Computed values

* Ge(111) with every top Ge atom bearing a single F, etch step Br2(g) → Br (on a further Ge) + Br (on the site's own Ge), with the surface's Ge-Ge and Ge-Ge (the named bond) parted (the first reaction of Br2 near the Ge-Ge back bond of (*Ge)2GeF2; once the site has reacted with 1 F2), 1.25 nm² slab cell: transition-state theory on r²SCAN+rVV10 (remark: this method missed its lab check on barriers; an adsorbed atom starts beneath the surface; another bond may react more easily) log10(rate/s⁻¹) per free site, from the gas at 1 Torr and 25 °C -8.3, log10(rate/s⁻¹) per free site, from the gas at 1 Torr and 250 °C -3.9, log10(rate/s⁻¹) per free site, from the gas at 1 Torr and 600 °C -1.3, log10 of the kinetic constant in s⁻¹ for the adsorbed molecule passing over the barrier at 25 °C -2.4, log10 of the kinetic constant in s⁻¹ for the adsorbed molecule passing over the barrier at 250 °C 3.9, log10 of the kinetic constant in s⁻¹ for the adsorbed molecule passing over the barrier at 600 °C 7.3
* Si(100)-(2×1), with one I on each dimer atom, etch step (*Si)2(*SiI)SiI + HCl(g) → (*Si)2SiICl + *SiHI (HCl breaking the Si-Si dimer bond), 1.18 nm² cell: transition-state theory on HSE06-D3(BJ)//r²SCAN+rVV10 (remark: r2SCAN+rVV10 missed its lab check on barriers; includes the strain of a crowded layer) log10(r/s⁻¹) for barrier crossing per vacant site from the gas at 1 Torr and 25 °C -37.7, log10(r/s⁻¹) for barrier crossing per vacant site from the gas at 1 Torr and 250 °C -20.4, log10(r/s⁻¹) for barrier crossing per vacant site from the gas at 1 Torr and 600 °C -11.1, log base 10 of the per-second reaction rate constant of the adsorbed species at 25 °C -32.5, log base 10 of the per-second reaction rate constant of the adsorbed species at 250 °C -13.8